GGA-PBE run on hexagonal Bi1 Li3(0001) surface (P63/mmc, hexagonal), 8.5 Å film finished: electron affinity = 2.1 eV
PBE+D3(BJ) run on rhombohedral In2 S3(0001) surface (R-3c, rhombohedral), 8.8 Å film finished: electron affinity = 5.1 eV
GGA-PBE run on trigonal H3 I1 Sr2(11-20) surface (P-3m1, trigonal), 6.4 Å film finished: electron affinity = 1.3 eV
GGA-PBE run on Al1 As1, film with its surfaces parallel to the (110) planes, about 10 Å thick, with P for the outermost As finished: electron affinity = 4.6 eV
GGA-PBE run on h-MgO(10-10) surface (P63/mmc, hexagonal), 18.3 Å film finished: electron affinity = 2.2 eV [expt.: MgO (Fm-3m): electron affinity = 1 eV]
PBE+D3 run on rhombohedral C2 Pb1 Si1(11-20) surface (R3m, rhombohedral), 6.8 Å film finished: electron affinity = 3.5 eV
GGA-PBEsol run on lautite (CuAsS) (Pnma, orthorhombic), (0 1 0)-oriented surface, 5.6 Å film finished: electron affinity = 4.1 eV
LDA run on hexagonal GaS, two-dimensional structure, 3 layers finished: electron affinity = 4.1 eV
GGA-PBEsol run on trigonal Ag1 Cl2 Cu1(11-20) surface (P3m1, trigonal), 5.9 Å film finished: electron affinity = 4.1 eV
HSE06@PBE run on trigonal O2 Sn1(0001) surface (P3221, trigonal), 6.4 Å film finished: electron affinity = 6.5 eV [expt.: O2 Sn1 (P42/mnm): electron affinity = 4.8 eV]
GGA-PBE run on Na2ClBr (R-3m), (10-10) surface, 10.8 Å film finished: electron affinity = 2.5 eV
HSE run on orthorhombic ordered MoSe0.5Te1.5 (Pmn21, orthorhombic), two-dimensional structure, 2 layers (remark: doubtful) finished: electron affinity = 3.6 eV
GGA-PBEsol run on trigonal ordered Hg0.25Zn0.75S(11-20) surface (P3m1, trigonal), 5.8 Å film finished: electron affinity = 3.9 eV
GGA-PBEsol run on orthorhombic Al1 Ga1 In1 P3(1 1 0) surface (C2221, orthorhombic), 5.3 Å film finished: electron affinity = 3.5 eV
PBE0@PBE run on CdI2-type PtO2, two-dimensional structure, 2 layers finished: electron affinity = 4.8 eV
GGA-PBEsol run on trigonal La1 O3 Y1(11-20) surface (P-3m1, trigonal), 7.6 Å film finished: electron affinity = 1.4 eV
GGA-PBEsol run on ordered In0.25Ga0.75S, two-dimensional structure (remark: doubtful) finished: electron affinity = 4.1 eV
LAK run on tetragonal Cl2 I1 Li3(1 0 0) surface (I4/mmm, tetragonal), 5.8 Å film (remark: doubtful: the cell's symmetry or starting geometry may have kept it from a lower structure) finished: electron affinity = 1.9 eV
HSE06@PBE run on Se3 Y2, point defect V_Se[0] (6-fold site) in a sheet, 35-atom cell finished: electron affinity = 4.2 eV
MS2 run on NbS2I2, sheet finished: electron affinity = 3.9 eV
HSE06@PBE run on akimotoite (MgSiO3) (R-3, rhombohedral), (0001)-oriented surface, 9.1 Å film finished: electron affinity = 0.9 eV
GGA-PBE run on hexagonal Mg1 Te1(10-10) surface (P6422, hexagonal), 6.5 Å film finished: electron affinity = 3.4 eV
GGA-PBEsol run on CuPt-ordered InSb0.5As0.5(11-20) surface, 6.7 Å film finished: electron affinity = 4.5 eV
LDA run on monoclinic ordered SnSe0.5Te0.5 (P21/m, monoclinic), two-dimensional structure, 2 layers finished: electron affinity = 3.7 eV
GGA-PBEsol run on HfTiO4 (Pc), (010) surface, 9.4 Å film finished: electron affinity = 4.7 eV
GGA-PBEsol run on orthorhombic Cs1 P2 S6 Tl1(1 0 0) surface (Imm2, orthorhombic), 7.1 Å film finished: electron affinity = 3.9 eV
PBE+D3(BJ) run on Al3PN2 (Cmc21), (110) surface, 15.1 Å film finished: electron affinity = 3.5 eV
GGA-PBE run on tetragonal N1 Nb1(1 1 0) surface (I41md, tetragonal), 17.5 Å film finished: electron affinity = 2.6 eV
GGA-PBE run on LiZnN (F-43m), (110) surface, 10.4 Å film finished: electron affinity = 3.2 eV
r²SCAN run on Hf1 S4 Sn1, film with its surfaces parallel to the (110) planes, about 8 Å thick ({100} on the underlying cubic axes), with Te for the outermost S finished: electron affinity = 5.3 eV
GGA-PBE run on hexagonal C1 Ca1 F1 K1 O3(11-20) surface (P-6m2, hexagonal), 7.7 Å film finished: electron affinity = 1.9 eV
GGA-PBEsol run on InBP2, (11-20) film, about 7 Å thick (on the ordered crystal's own axes), with As for the outermost P finished: electron affinity = 4.4 eV